First-principles data

Cr$_{2}$TaNbO$_{8}$ (space group Imm2, orthorhombic) by SCAN → total magnetic moment per atom 0.5 μB per atom
cubic barium metatitanate (space group Pm-3m, cubic), (001)-plane biaxial strain: +0.8% by PBE → energy relative to the unstrained structure 1.380 meV atom⁻¹, direction-averaged in-plane stress σ$_{ip}$ (positive for tension) 2.385 GPa
Sn$_{3}$Ge (space group C2/m, monoclinic), ε_[100] = +1.5%, uniaxial by PBEsol → density of states within about 0.2 eV of the Fermi energy 0.466 states/eV per atom, energy relative to the unstrained structure 1.401 meV atom⁻¹, σ (uniaxial, tension positive) 1.184 GPa
Ni$_{2}$ZrTiO$_{6}$ (space group R3, rhombohedral) by rigid-ion Morse (force field) → incompressibility 164 GPa
Y$_{2}$GeSiO$_{7}$ (space group Cm, monoclinic), ε_[001] = -1%, uniaxial by HSE06@PBE → calculated energy gap 6.2 eV
Y$_{2}$Ga$_{2}$AlInN$_{6}$ (space group P1, triclinic), (001)-plane biaxial strain: +1.6% by PBE → mean atomic volume 14 Å³/atom
TiPBr, two-dimensional crystal, uniaxial strain of +1.5% in the sheet plane, transverse to the shortest primitive vector by PBEsol (remark: doubtful) → density of states within about 0.2 eV of the Fermi energy 0.187 states/eV per atom
monoclinic InBAlAs₃ (space group Cm) by PW91 (remark: doubtful: it includes the strain energy of another functional's geometry) → formation energy from the elements -0.1 eV/atom
RhAuPb$_{4}$ (space group I422, tetragonal), ε_[110] = -1.6%, uniaxial by PET-OMAD-S (machine-learned potential) → mean atomic volume 23 Å³/atom
LiSr$_{2}$CoN$_{2}$ (space group P4$_{2}$/mnm, tetragonal), magnetic ordering: ferromagnetic by PBE → calculated energy gap 0.3 eV
cristobalite-type BAsO4 (space group I-4), +1.5% biaxial strain in the (001) plane by PBEsol → ε$_{zz}$ (z normal to the (001) plane) -1.244 %
Al4B4Sb5As3 (space group P3m1) by PBE → formation energy from the elements 0.2 eV/atom
LiAgB$_{2}$Si$_{2}$ (space group P-3m1, trigonal) by MACE-MPA-0 (machine-learned potential) → mean atomic volume 13 Å³/atom
CdAl2CSi (space group P3m1), at 3 GPa by LAK → mean atomic volume 17 Å³/atom
rock-salt TiN (space group Fm-3m), +1.5% uniaxial strain along [111], other dimensions held by GFN1-xTB (tight binding) → energy relative to the unstrained structure 3.076 meV atom⁻¹, σ (uniaxial, tension positive) 5.336 GPa
Zn$_{2}$AsI (space group R3m, rhombohedral) by PBE+D3(BJ) → lowest Γ-point phonon frequency excluding acoustic modes (imaginary reported as negative) 37.67 cm-1